DFT results

formula & space group & functional & result \\
\hline
Nd4N2Te3 & Pnma & r2SCAN+rVV10 & per-atom electron population of the occupied Nd(5d) states 1.7; centroid of the occupied Nd 5d PDOS (E$_{VBM}$ = 0) -2.72 eV; per-atom electron population of the occupied N(2p) states 4.0; centroid of the occupied N 2p PDOS (E$_{VBM}$ = 0) -2.39 eV; per-atom electron population of the occupied Te(5s) states 1.7; centroid of the occupied Te 5s PDOS (E$_{VBM}$ = 0) -10.83 eV \\
ScPd$_5$P & P4/mmm & DFT-r2SCAN & per-atom electron population of the occupied Sc(3d) states 1.7; E$_F$-referenced center of mass of the occupied Sc 3d partial DOS -3.09 eV; per-atom electron population of the occupied Pd(4d) states 9.2; E$_F$-referenced center of mass of the occupied Pd 4d partial DOS -3.55 eV; per-atom electron population of the occupied P(3p) states 3.5; E$_F$-referenced center of mass of the occupied P 3p partial DOS -5.45 eV \\
CaMgGa3 & I-4m2 & DFT-r2SCAN & per-atom electron population of the occupied Ga(4s) states 1.2; E$_F$-referenced center of mass of the occupied Ga 4s partial DOS -6.86 eV; per-atom electron population of the occupied Ga(4p) states 2.7; E$_F$-referenced center of mass of the occupied Ga 4p partial DOS -2.95 eV \\
La$_2$Rh$_4$GeSb$_3$ & P$\bar{4}$m2 & DFT-r2SCAN & per-atom electron population of the occupied Sb(5p) states 3.3; E$_F$-referenced center of mass of the occupied Sb 5p partial DOS -3.81 eV \\
FeCoSi$_2$ & P2$_1$ & DFT-r2SCAN & per-atom electron population of the occupied Fe(3d) states 7.2; E$_F$-referenced center of mass of the occupied Fe 3d partial DOS -2.05 eV; per-atom electron population of the occupied Co(3d) states 8.0; E$_F$-referenced center of mass of the occupied Co 3d partial DOS -2.37 eV; per-atom electron population of the occupied Si(3p) states 2.8; E$_F$-referenced center of mass of the occupied Si 3p partial DOS -5.23 eV \\
NaTlCaBr4 & Imma & r2SCAN+rVV10 & per-atom electron population of the occupied Tl(6s) states 2.0; centroid of the occupied Tl 6s PDOS (E$_{VBM}$ = 0) -3.31 eV; per-atom electron population of the occupied Tl(6p) states 0.8; per-atom electron population of the occupied Br(4p) states 5.6; centroid of the occupied Br 4p PDOS (E$_{VBM}$ = 0) -1.79 eV \\
LaYAu4 & C2/m & DFT-r2SCAN & per-atom electron population of the occupied La(5d) states 2.3; E$_F$-referenced center of mass of the occupied La 5d partial DOS -2.90 eV; per-atom electron population of the occupied La(4f) states 0.2; E$_F$-referenced center of mass of the occupied La 4f partial DOS -2.72 eV; per-atom electron population of the occupied Y(4d) states 2.2; E$_F$-referenced center of mass of the occupied Y 4d partial DOS -3.12 eV \\
Y2ScVO6 & R3 & r2SCAN+U & per-atom electron population of the occupied O(2p) states 5.0; centroid of the occupied O 2p PDOS (E$_{VBM}$ = 0) -3.77 eV \\
Zn$_2$MoO$_4$(TeO$_3$) & P2$_1$ & DFT-r2SCAN & per-atom electron population of the occupied Zn(3d) states 9.9; centroid of the occupied Zn 3d PDOS (E$_{VBM}$ = 0) -3.92 eV; per-atom electron population of the occupied Mo(4d) states 3.4; centroid of the occupied Mo 4d PDOS (E$_{VBM}$ = 0) -3.94 eV; per-atom electron population of the occupied Te(5s) states 1.4; centroid of the occupied Te 5s PDOS (E$_{VBM}$ = 0) -7.68 eV \\
Ba$_2$CuGe$_2$Si & Fmmm & DFT-r2SCAN & per-atom electron population of the occupied Ba(5p) states 6.0; E$_F$-referenced center of mass of the occupied Ba 5p partial DOS -13.65 eV; per-atom electron population of the occupied Cu(3d) states 9.8; E$_F$-referenced center of mass of the occupied Cu 3d partial DOS -3.07 eV; per-atom electron population of the occupied Ge(4s) states 1.5; E$_F$-referenced center of mass of the occupied Ge 4s partial DOS -8.45 eV \\
Y7C2NI12 & P-1 & r2SCAN+rVV10 & per-atom electron population of the occupied I(5p) states 5.3; centroid of the occupied I 5p PDOS (E$_{VBM}$ = 0) -2.70 eV \\
Zr$_4$Cr$_4$MnFe$_3$ & Amm2 & DFT-r2SCAN & per-atom electron population of the occupied Zr(4d) states 3.2; E$_F$-referenced center of mass of the occupied Zr 4d partial DOS -1.90 eV; per-atom electron population of the occupied Cr(3d) states 5.0; E$_F$-referenced center of mass of the occupied Cr 3d partial DOS -2.08 eV; per-atom electron population of the occupied Mn(3d) states 5.7; E$_F$-referenced center of mass of the occupied Mn 3d partial DOS -2.38 eV \\